First-principles data

Ti2GeO6 (C222) by rigid-ion Morse (force field) => elastic Debye temperature 338.6 K
HfZrAs4(100) slab (Pmn21), 7.3 Å thick by DFT-PBE (remark: doubtful: it includes the strain energy of another functional's geometry) => surface energy 1.1 J/m²
CoFe(010) slab (Cmmm), 4.0 Å thick by DFT-PBE => density of states within about 0.2 eV of the Fermi level 0.850 states/eV per atom, spin polarisation near the Fermi level -58.03 %, largest spin moment on one atom 2.840 μB
α-SnO (P4/nmm), sheet, 2 layers by PBE+D3(BJ) => electron affinity 3.5 eV [observed: SnO (P4/nmm): electron affinity 3.8 eV (printed film about 4 nm thick, UPS)]
Ti2BSn (P63/mmc), neutral boron vacancy (V(B)), cell size N_atoms = 32 by DFT-PBE => density of states within about 0.4 eV of the Fermi level 0.489 states/eV per atom
Sr4AlTaO8 (C2/m) by DFT-PBE => shear modulus (Hill average) 72.91 GPa, Young's modulus (Hill average) 182.5 GPa
Pb5SeTe4(110) slab (I4/mmm), 6.4 Å thick by DFT-PBEsol => ionization potential 4.4 eV
Hg2Zn3S4Se (R3m) by Stillinger-Weber (force field) => lowest optical phonon at the zone centre (negative if imaginary) 38.64 cm⁻¹
Ga2AlN3 (P3m1), carbon dopant on a nitrogen site (C(N)) (site 1 of 6), dopant: C, 16.7% by DFT-PBEsol => lattice constant a 3.153 Å, lattice constant c 15.73 Å, mean distance from the doped site to its 4 nearest neighbours 2.012 Å, change in volume per atom 1.964 %
Al4GeO8(001) slab (C2/m), 15.2 Å thick by rigid-ion Morse (force field) => surface energy 2.4 J/m²
Ga6P3Sb2As(100) slab (C2), 6.1 Å thick by HSE06@PBE => ionization potential 5.5 eV
SrSnP, slab cut parallel to the (100) plane, thickness ≈ 9 Å, indices referred to the ordered cell, Al substituted for the outermost Sn by DFT-PBEsol => work function 3.1 eV
Mg2TiGeO6 (R3) by rigid-ion Morse (force field) => volume 10 Å³ per atom
lithium metatitanate (Li2TiO3) (C2/c), (010) face, 12.8 Å thick by DFT-PBEsol => mean distance to the nearest neighbour 1.932 Å, distance between the film's outermost nuclei 11.92 Å, shortest distance between two atoms 1.780 Å
IrPtGeSi (Pmn21), (100) surface, 7.2 Å film by PW91 => work function 4.7 eV
MgSn5O6 (Pm) by PBE+D3(BJ) => hole mass (harmonic mean over directions) 0.999 m_e